Computed values

Crystal; Symmetry; Functional; Result
Ca4Mn3AlO10; Pm; r2SCAN+U shifted to the HSE06 gap; "index of refraction for b-polarized light (589 nm) 2.22; refractive index at 589 nm in a direction 14° from the a axis 2.23; principal index of refraction at λ = 589 nm with vibration direction 12° from c 2.35"
C16H14Cl2Mo2N6O5; P-1, #2; r2SCAN+rVV10 shifted to the HSE06 gap; "threshold energy for direct absorption of 1 per micrometer 3.07 eV; computed offset of the absorption onset above the band gap 0.10 eV; threshold energy for direct absorption of 10 per micrometer 3.99 eV; α_direct at λ = 589 nm 0.00 per μm; ideal solar cell efficiency for a 0.5 μm thick absorber with direct absorption only 3.5 %"